Calculated properties

Calculations on a polar o-phase (Pca21) HfO2 (110) film with 8 layers of metal ions and vacuum on both sides (polar axis ∥ c, surface O-to-F exchange (2 F per O) at a coverage of 3 exchanged O per 36 Å² on each face) with PBEsol on r2SCAN+rVV10 geometries (remark: not checked against measurements) yield an energy of the crystal that it was cut from relative to the bulk monoclinic (P21/c) phase of 60.0 meV per cation.
Calculations on the reaction [C8H10N]* + HfCp(NMe2)3 → NMe2* + [C8H10N]Hf(C5H5)(NMe2)2* (HfCp(NMe2)3 = (cyclopentadienyl)tris(dimethylamido)hafnium) at a full inhibitor layer of N,N-dimethylaniline (bound by PhNMe2 → C8H10N* + ½ H2; 1.9 per nm²) on pristine Ru(0001) (1.57 nm² periodic slab, gas held at 10 Pa) with transition-state theory on optB88-vdW//r2SCAN+rVV10 (remark: not checked against measurements; from a constrained structure, not a true saddle; with estimated vibrations) yield a log10 of the rate constant of the reaction from the adsorbed state in s⁻¹ (250 °C) of -41.8.
Calculations on a Zn atom (neighbours O at 1.89, 1.94, 2.07, 2.19 and 2.37 Å; nearest metal Ga at 2.92 Å; 3.93 Å from the defect) at interstitial H (charge 0; as H on metal; nearest metals Zn at 1.7 Å, Zn at 1.8 Å, Ga at 3.1 Å, Zn at 3.4 Å and Ga at 3.6 Å) in amorphous InGaZnO4 of low density (5.53 g/cm³) with LAK on r2SCAN geometries (remark: a learned potential made the glass; the structure isn't a minimum in HSE06; the isotropic part lacks core polarization; this form is never the stable one in HSE06) yield an isotropic ⁶⁷Zn hyperfine coupling of -14.3 MHz, a principal ⁶⁷Zn hyperfine value (smallest in size) of -11.2 MHz, a principal ⁶⁷Zn hyperfine value (middle in size) of -12.9 MHz and a principal ⁶⁷Zn hyperfine value (largest in size) of -18.6 MHz.
With HSE06+D3(BJ), we obtain for an O vacancy near the interface of amorphous HfO2 on single-layer MoS2 (d = 5.2 Å from interface 1 into a-HfO2, local coordination 4 × Hf) (remark: one site in one model; this method missed its lab check) an isotropic Hf-177 hyperfine coupling of the atom with the most spin (charge state +1) of 101.2 MHz.
Calculations on the gas-phase dissociation In(iPr)2 → In(iPr) + iPr with ωB97M-V//ωB97X-D3(BJ) (remark: not checked against measurements) yield a bond dissociation energy at 0 K of 0.77 eV.
Calculations on hexafluorobutadiene adsorbed on bare bixbyite In2O3(111) (molecular adsorbate, areal density 0.56 nm⁻²) with r2SCAN+rVV10 (remark: not checked against measurements; electrons probably enter the slab's conduction band, so it's sensitive to the cell and method; a lower structure may have been missed; a bond of the surface opens) yield an adsorption energy (negative if bound) of -3.06 eV.
With binary-encounter-Bethe (BEB) theory on Hartree-Fock orbitals with an ωB97M-V threshold, we obtain for gaseous V(OMe)2 (name: dimethoxovanadium) (remark: not checked against measurements; Hartree-Fock's electronic state may differ from DFT's) an electron-impact ionization rate coefficient (Maxwellian electrons, kT = 2 eV) of 3.4e-16 m³/s, an electron-impact ionization rate coefficient (Maxwellian electrons, kT = 3 eV) of 2.4e-15 m³/s, an electron-impact ionization rate coefficient (Maxwellian electrons, kT = 5 eV) of 1.5e-14 m³/s and an electron-impact ionization rate coefficient (Maxwellian electrons, kT = 10 eV) of 7.8e-14 m³/s.
With DFT (r2SCAN), we obtain for H at the Σ3 (111)[1-10] symmetric tilt grain boundary of bcc Mo (lowest-energy interstitial site, one solute atom per 0.69 nm²) (remark: this method missed its lab check) a segregation energy from an interstitial site in bulk Mo (negative if bound) of -0.94 eV.
Calculations on an O atom (neighbours Zn at 1.94 Å (which has 3 O), Zn at 1.96 Å (4 O), In at 2.16 Å (3 O), In at 2.17 Å (5 O); 2.89 Å from the defect) at an O vacancy holding one H (charge -1; as H on metal; the missing O was bonded to 3 In and 1 Zn; nearest metals Zn at 1.8 Å, In at 2.2 Å, In at 2.7 Å, In at 2.8 Å and In at 3.4 Å) in amorphous phase of In-Ga-Zn-O with 2:1:1 cation stoichiometry with DFT (r2SCAN) (remark: such values missed their lab check; a learned potential made the glass; it may ionize in a larger cell; metals trap two of the electrons, and in HSE06 such forms are almost never as stable as charge +1) yield a quadrupole coupling C_Q of ¹⁷O of 1.59 MHz and a field-gradient asymmetry η of 0.36.
With HSE06 on r2SCAN+rVV10 geometries, we obtain for monoclinic (P21/c) Hf0.5Zr0.5O2 with La on 6.25% of the cation sites and compensating vacancies on 1.56% of the O sites (clamped to the polar phase's (111) plane at +2% biaxial strain, in its own lowest orientation, one quasi-random Hf15Zr15La2O63 cell) (remark: not checked against measurements) a calculated band gap (counting any defect levels) of 5.1 eV.
Calculations on a Zn atom (bonded to 4 O; 2.98 Å from the defect) at interstitial H (charge -1; as H on metal; nearest metals In at 1.8 Å, Ga at 2.3 Å, Ga at 2.7 Å, Zn at 2.8 Å and Zn at 3.0 Å) in amorphous phase of In-Ga-Zn-O with 4:2:3 cation stoichiometry with HSE06 on r2SCAN geometries (remark: such values missed their lab check; a learned potential made the glass; usually not the lowest form at this charge) yield a quadrupole coupling C_Q of ⁶⁷Zn of 28.1 MHz.
Calculations on LuOs2Si2 [I4/mmm] with r2SCAN + spin-orbit coupling + Boltzmann transport (remark: the same calculation in r2SCAN missed its lab check) yield an electron mean free path at 295 K, as ρλ over the phonon-limited resistivity (along a) of 5.18 nm, an electron mean free path at 295 K, as ρλ over the phonon-limited resistivity (along c) of 4.66 nm, a current-weighted electron mean free path at 295 K (along a) of 5.73 nm and a current-weighted electron mean free path at 295 K (along c) of 4.96 nm.
Calculations on the gas-phase dissociative ionization e⁻ + HfCl3(NMe2) → HfCl3⁺ + NMe2 + 2 e⁻ with B2GP-PLYP-D3(BJ)//ωB97X-D3(BJ) (remark: not checked against measurements) yield a thermochemical threshold energy at 0 K of 12.09 eV.
With r2SCAN-D4//ωB97X-D3(BJ), we obtain for the gas-phase abstraction Pt(MeCp)(CH3)3 + OH → Pt(cyclo[C(CH2)CHCHCHCH])(CH3)3 + H2O (remark: the same calculation in ωB97M-V missed its lab check on transition metals' reaction enthalpies) a reaction enthalpy at 298 K of -117.6 kJ/mol.
With PBE0-D3(BJ) on r2SCAN+rVV10 geometries, we obtain for one CH4 molecule in densified amorphous SiO2 (at one cell's lowest site, centred 2.97 Å from the nearest atom of the undisturbed glass, closest contact H to O 2.52 Å) (remark: not checked against measurements; the glass is a bond-switching model) a solution energy (from the free gas, negative if bound) of -0.19 eV.
Calculations on the gas-phase protolysis Ru(CH3)Cp(CO)2 + HI → RuCpI(CO)2 + CH4 with transition-state theory with Eckart tunneling on r2SCAN-D4//ωB97X-D3(BJ) (remark: the same calculation in ωB97M-V missed its lab check on rates) yield a log10 of the rate constant in cm³ molecule⁻¹ s⁻¹ (100 °C, high-pressure limit) of -21.7, a log10 of the rate constant in cm³ molecule⁻¹ s⁻¹ (200 °C, high-pressure limit) of -20.0, a log10 of the rate constant in cm³ molecule⁻¹ s⁻¹ (300 °C, high-pressure limit) of -18.8 and a log10 of the rate constant in cm³ molecule⁻¹ s⁻¹ (400 °C, high-pressure limit) of -18.0.
Calculations on the reaction O-H* + MoCl5 → O-MoCl4* + HCl at a full inhibitor layer of aniline (bound by aniline + OH* → C6H6N* + H2O; 2.7 per nm²) on amorphous MoO3 with 4.1 OH/nm² (model of the native oxide on Mo) (1.46 nm² surface unit cell) with optB88-vdW//r2SCAN+rVV10 (remark: not checked against measurements; one patch of a glass that a learned potential made) yield a reaction energy (from the separated reactants to the separated products) of -0.93 eV.
With r2SCAN on HSE06 geometries, we obtain for a substitutional zinc dopant (Zn(Si)) in diamond cubic silicon (charge 0, spin 1, about C3v symmetry, nucleus: Si with 1 Zn at 2.34 Å and 3 Si at 2.34 Å, 2.34 Å from the atom with the most spin) (remark: the ground state is unsure; sensitive to the k-mesh) a net spin on the atom (in its Voronoi cell) of 0.011 electrons.
With LAK + Landauer transport, we obtain for Cl substituting for Ni at the (011) twin boundary in MnP-type NiSi (1.51 solute atoms per nm²) (remark: the same calculation in r2SCAN missed its lab check on pure metals' clean boundaries; may not be converged) a specific resistance added to the clean boundary's of 0.36 fΩ m², a specific resistance of 2.25 fΩ m², a mean electron reflection probability of 55.7 % and a Landauer conductance per area of 0.2478 ×10¹⁵ S/m².
With DD-RSH-CAM, we obtain for Na on As's site in monoclinic As2Se3 [P21/c] (on the 4e site with 3 Se neighbours at a mean 2.42 Å) a distance from the Na atom to its nearest neighbour, Se (charge +2) of 2.86 Å, a displacement of the Na atom from the lattice site (charge +2) of 1.51 Å, a distance from the Na atom to its nearest neighbour, Se (charge 0) of 2.98 Å, a displacement of the Na atom from the lattice site (charge 0) of 1.22 Å, a distance from the Na atom to its nearest neighbour, Se (charge -2) of 2.84 Å and a displacement of the Na atom from the lattice site (charge -2) of 0.49 Å.
Calculations on an O atom (neighbours Ga at 1.83 Å (which has 3 O), Zn at 2.00 Å (4 O), Zn at 2.07 Å (4 O), Ga at 2.13 Å (5 O); 2.98 Å from the defect) at an O vacancy (charge +1; the missing O was bonded to 2 Ga and 1 Zn; nearest metals Ga at 1.7 Å, Ga at 1.7 Å, Zn at 2.2 Å, Zn at 2.7 Å and Zn at 3.6 Å) in amorphous GaZnO_x (Ga/Zn = 1/2) with HSE06 on r2SCAN geometries (remark: not checked against measurements; a learned potential made the glass; this form is never the stable one in HSE06) yield an isotropic ¹⁷O hyperfine coupling of -27.8 MHz, a principal ¹⁷O hyperfine value (smallest in size) of -13.5 MHz, a principal ¹⁷O hyperfine value (middle in size) of -13.7 MHz and a principal ¹⁷O hyperfine value (largest in size) of -56.2 MHz.
Calculations on Si on Ga's site in α-Ga2O3 [R-3c] with r2SCAN with HSE06 band edges (remark: this method missed its lab check) yield a highest stable charge of 1 e and a lowest stable charge of 0.00 e.
Calculations on Ti(NH3)I3* dissociation into TiI3* and NH3* on the N/Ti-terminated TiN(100) surface with harmonic transition-state theory on optB88-vdW//rev-vdW-DF2 (remark: the same calculation in rev-vdW-DF2 missed its lab check on barriers; the saddle has no imaginary mode on a rigid slab; a lower minimum than the products' lies just after the saddle) yield a log10 of the backward rate constant in s⁻¹ (300 °C, per site at unit coverages) of 10.0.
With RPBE, we obtain for Ta migration by the vacancy mechanism in fluorite-type CoSi2 [Fm-3m] (path: the lowest for long-range travel, on Co's site, paired with a vacancy of Co) (remark: not checked against measurements) a migration barrier of 2.40 eV, a migration volume (positive if pressure raises the barrier) of 5.9 Å³, a slope of the migration barrier with tensile biaxial strain in the (001) plane (minimum over orientations) of -212 meV/%, a slope of the migration barrier with tensile biaxial strain in the (001) plane (maximum over orientations) of 110 meV/%, a slope of the migration barrier with tensile strain under uniaxial stress along [100] (minimum over orientations) of -111 meV/% and a slope of the migration barrier with tensile strain under uniaxial stress along [100] (maximum over orientations) of 87 meV/%.